[DFT-r2SCAN] an N dangling bond (backed by two Si) near the interface of Si3N4 on Si(001), 1.6 Å into the amorphous Si3N4 from interface 1, total charge +1, reaction: N-H → bare N + H in a nearby bond (remark: one path at one site in one model; the bonds that change differ from those named; the products have a lower arrangement; a carrier stays in the bands, so the reacting atoms have another charge; not checked against measurements): energy of the transition state relative to the final state = 0.61 eV, energy change of the reaction (products minus reactants) = 1.69 eV
[r2SCAN+rVV10] a Ge dangling bond (backed by three Ge) near the interface of Al2O3 on Ge(001), 0.7 Å into the Ge from interface 1, the upper (001) face of Ge against Al2O3, total charge 0, reaction: Ge-H + H′2 → Ge-H′ + HH′ (remark: one path at one site in one model; an end point may not be fully relaxed; more than one step, with one saddle converged; HSE06 and r2SCAN have different tops; not checked against measurements): energy of the transition state relative to the final state = 0.87 eV
[r2SCAN+rVV10] O vacancy near the a-HfO2/monolayer-MoS2 interface, 1.6 Å into the amorphous HfO2 from interface 2, total charge 0, reaction: the O vacancy + H2 → 2 H on its cations (remark: one path at one site in one model; a lower spin state wasn't relaxed; not checked against measurements): energy of the transition state relative to the final state = 0.63 eV
[DFT-r2SCAN] regular Si-O bond near the interface of HfO2/SiO2 on the Si(110) surface, 1.0 Å into the amorphous SiO2 from interface 1, the upper (110) face of Si against SiO2, total charge 0, reaction: among the atoms of Si-O + H2, a step that breaks H-H and forms O-H and Si-H (remark: one path at one site in one model; a more direct path may be much lower; may include a change elsewhere in the stack; not checked against measurements): energy of the transition state relative to the final state = 0.39 eV